* LiRaFeF6 (P312), (11-20) surface, 5.3 Å film: HSE06 ionization energy 8.67 eV
* MoVP2 (P-3m1, No. 164), (10-10) surface plane, 5.4 Å film: AM05 (remark: doubtful: it includes the strain energy of another functional's geometry) γ_surf 1.96 J/m²
* Te2Br (Pnma, No. 62), I substitutional on Te (ITe) (site 1 of 4), 1 in 32: r2SCAN+D3(BJ) calculated largest energy gap near the Fermi level 0.245 eV, calculated gap between the highest occupied and lowest unoccupied levels 0.000 eV [observed: undoped Te2Br (phase not stated): optical gap = 0.6 eV (powder, diffuse reflectance)]
* FeBa3N3 (P63/m, No. 176), S substitutional on N (SN), 1 in 12: r2SCAN N(E) within ~0.4 eV of EF 0.251 states/eV per atom, spin polarization ratio near the Fermi energy 4.59 %, total magnetic moment per cell 0.900 μ_B, maximum local spin moment 2.474 μ_B
* Zn7MgSeTe7 (Pmm2, No. 25): optPBE-vdW hole conductivity effective mass (directional harmonic mean) 0.197 m0, ΔH_mix relative to Mg8SeTe7 (Pmm2) and Zn8SeTe7 (Pmm2) -8.356 meV/atom
* ZrHfGe2 (Pmc21, No. 26): r2SCAN N(E) within ~0.2 eV of EF 0.196 states/eV per atom
* Ni2PdTiGe2 (P4mm, No. 99), As substitutional on Ge (AsGe) (next to 4 Ni, 4 Pd and 1 Ti), 1 in 8: optB88-vdW N(E) within ~0.4 eV of EF 0.912 states/eV per atom, spin polarization ratio near the Fermi energy -1.23 %, total magnetic moment per cell 0.881 μ_B, maximum local spin moment 0.106 μ_B
* GaAl3In2Te5Se (Cm, No. 8): HSE06+D3 calculated bandgap 2.06 eV
* In2CuAgTeS3 (Cm, No. 8): PBEsol enthalpy of formation -0.39 eV/atom
* Ag3Ca3As2Sb (P-62m, No. 189): PET-OMat-S (machine-learned potential) polycrystalline shear modulus in the Voigt-Reuss-Hill approximation 31.58 GPa, E_Hill 79.61 GPa, C11 94.09 GPa, C12 27.84 GPa, C13 40.61 GPa, C33 93.47 GPa
* ZnAg2Mg (Fm-3m, No. 225), Li substitutional on Mg (LiMg), 1 in 8: HSE06 (remark: doubtful) ΔE_sub -0.04 eV
* Bi2Al4O9 (Pbam), Ru substituting for Bi, 1 in 4: PBEsol total magnetic moment per cell 1 μ_B, maximum local spin moment 0.618 μ_B
* Al3AgNi2 (P3m1, No. 156), (11-20) surface plane, 8.3 Å film: r2SCAN γ_surf 1.43 J/m²
* Ag2BaSiSTe3 (P1, No. 1): PBEsol enthalpy of formation -0.60 eV/atom
* ZnSr (Pnma, No. 62): WC N(E) within ~0.2 eV of EF 0.866 states/eV per atom
* Ce2O2S (P-3m1, No. 164), (11-20) surface plane, 3.9 Å film: PBEsol+SOC γ_surf 1.02 J/m²